WC predicts that Sn2Ge7Si3 (Cm) (remark: doubtful: it includes the strain energy of another functional's geometry) has an E_f of 0.09 eV atom⁻¹.
HSE06 hybrid DFT predicts that Cu substituting for Pt in PtZn3 (Pm-3m) (1 in 8) has a N(E) within ~0.4 eV of E_F of 0.249 states/eV per atom.
HSE06 hybrid DFT predicts that a neutral missing nitrogen atom (VN) (site 3 of 4) in KCN4HO5 (Cc) (24-atom host supercell) has a theoretical occupied-unoccupied gap of 3.185 eV, a net spin magnetisation per cell of 1 μ_B and a largest atomic spin magnetic moment of 0.356 μ_B.
r2SCAN meta-GGA gives a 2D slab of GeO a conduction band minimum below the vacuum level of 2.86 eV.
r2SCAN meta-GGA gives a (001)-oriented MnIr2Ni6 surface (P-1) (d_slab = 5.4 Å) (remark: not the ground state) a surface energy per unit area of 2.49 J/m2.
DFT-LDA predicts that aluminum substituting for tantalum (AlTa) in perovskite KTaO3 (1-in-8 replacement) (remark: doubtful: it includes the strain energy of another functional's geometry) has an energy of substitution of 5.32 eV.
DFT-LDA gives a (110)-oriented FeNi5 surface (P4/mmm) (d_slab = 5.2 Å) a magnetic moment per atom of 1.04 μ_B/atom.
PET-OMAD-S+D3(BJ) (machine-learned potential) gives In3Al2AsSb4 (C2) a G_H of 22.79 GPa, an E_VRH of 59.66 GPa, a Voigt-Reuss-Hill Poisson ratio ν_VRH of 0.309, a calculated Vickers hardness (empirical relation) of 3.441 GPa, a polycrystalline P-wave velocity of 3.923 km s⁻¹ and an aggregate shear-wave velocity V_S of 2.062 km s⁻¹.
r2SCAN meta-GGA gives a neutral Te interstitial in Ca6LaTe8 (I4/mmm) (30-atom cell) (remark: doubtful: a missing or small moment may come from starting with too little spin, or none) a N(E) within ~0.4 eV of E_F of 0.176 states/eV per atom.
DFT-LDA gives the (010) surface of K2HgTe2 (C2/m) (14.1 Å film) a valence band maximum below the vacuum level of 4.92 eV.
HISS gives Sn4Ge11Si (P3m1) a N(E) within ~0.4 eV of E_F of 0.057 states/eV per atom.
HSE06 hybrid DFT predicts that neutral interstitial helium (He_i) in BaCoS2O8 (C2/m) (36-atom host supercell) has a theoretical largest gap near E_F of 4.874 eV, a theoretical occupied-unoccupied gap of 4.874 eV, a net spin magnetisation per cell of 9 μ_B and a largest atomic spin magnetic moment of 2.714 μ_B.
HSE06 hybrid DFT predicts that a (100)-oriented CoPdP surface (P4/nmm) (d_slab = 7.1 Å) (remark: doubtful) has a N(E) within ~0.2 eV of E_F of 0.309 states/eV per atom.
optB88-vdW predicts that lead substituting for germanium (PbGe) in Cu2GeS3 (Imm2) (1-in-5 replacement) has a N(E) within ~0.4 eV of E_F of 0.289 states/eV per atom.
r2SCAN meta-GGA predicts that Mg4SnTeSe4 (Cm) has an average volume per atom of 29.2 Å³/atom.
r2SCAN meta-GGA predicts that a (100)-oriented TiMn2Ga5 surface (I4/mmm) (d_slab = 5.7 Å) (remark: doubtful) has a surface energy per unit area of 1.32 J/m2.
DFT (PBEsol) predicts that gallium substituting for zinc (GaZn) (site 2 of 5) in Ba2CuZn7 (P-4m2) (dopant: Ga, 14.3%) has a N(E) within ~0.4 eV of E_F of 0.579 states/eV per atom.
AM05 gives magnesium substituting for sodium (MgNa) in NaLi2CrO4 (I-42m) (1-in-4 replacement) a net spin magnetisation per cell of 5 μ_B and a largest atomic spin magnetic moment of 1.317 μ_B.
r²SCAN+D3(BJ) predicts that the (001) surface of orthorhombic SrSnO3 (Pnma) (5.7 Å film) (remark: doubtful: it includes the strain energy of another functional's geometry) has a surface energy per unit area of 1.42 J/m2.
BEEF-vdW predicts that SrTeO4 (P2/c) has a lowest optical phonon frequency at Γ (imaginary shown as negative) of 54.06 cm-1.
r2SCAN meta-GGA gives a (110)-oriented RbLiZnO2 surface (C2/m) (d_slab = 12.7 Å) a surface energy per unit area of 0.93 J/m2.
PET-OMat-S (machine-learned potential) predicts that Ge4Si9C (Cm) has a Debye temperature derived from elastic moduli of 504.3 K.
r2SCAN meta-GGA gives Zn12SiGe5O24 (P1) a D_calc of 4.697 g/cc, a ⟨d_NN⟩ of 1.792 Å, a cell length a of 8.784 Å, a b of 8.785 Å, a unit-cell parameter c of 8.789 Å and an average bond length from Si to its 4 closest atoms of 1.640 Å.
r2SCAN meta-GGA predicts that a (110)-oriented half-Heusler YbPdBi surface (d_slab = 7.0 Å) has a workfunction of 3.87 eV.
r2SCAN meta-GGA predicts that a (110)-oriented RuCuGa2 surface (P4/mmm) (d_slab = 8.8 Å) has a ⟨d_NN⟩ of 2.557 Å, a film thickness (nucleus to nucleus) of 6.824 Å and a minimum interatomic distance of 2.497 Å.
TM gives a (101)-oriented Mg5Sc4 surface (I4/mmm) (d_slab = 8.4 Å) a N(E) within ~0.2 eV of E_F of 1.560 states/eV per atom.
HSE06 hybrid DFT gives S substituting for O in Ba2LaRuO6 (R-3) (1 in 18) (remark: not the ground state) a cell length a of 6.066 Å, a unit-cell parameter c of 14.93 Å, an average distance from the dopant atom to the nearest neighboring atom of 2.345 Å and a volume change per atom of 3.513 %.
PBEsol+SOC predicts that a bismuth dopant on an iridium site (site 2 of 2) in Fe1 Ir3 (#123) (1/24 substitution) (remark: doubtful) has a net spin magnetisation per cell of 0.262 μ_B.
HSE06 hybrid DFT gives HfRuFeGa (F-43m) a N(E) within ~0.2 eV of E_F of 0.573 states/eV per atom, a spin polarisation near the Fermi level of -88.45 % and a largest atomic spin magnetic moment of 1.951 μ_B.
HSE06 hybrid DFT gives MgZnGa2Al2O8 (Imm2) (remark: doubtful: it includes the strain energy of another functional's geometry) a mixing energy relative to ZnGaAlO4 and MgGaAlO4 in the Imma structure of -1.271 meV/atom.
r²SCAN+rVV10 gives the (100) surface of TiNb4 (C2/m) (20.2 Å film) (remark: doubtful: it includes the strain energy of another functional's geometry) a surface energy per unit area of 2.74 J/m2.
HSE06 hybrid DFT gives a (101)-oriented Zr2N2O surface (I4/mmm) (d_slab = 3.8 Å) a theoretical direct band gap of 4.326 eV.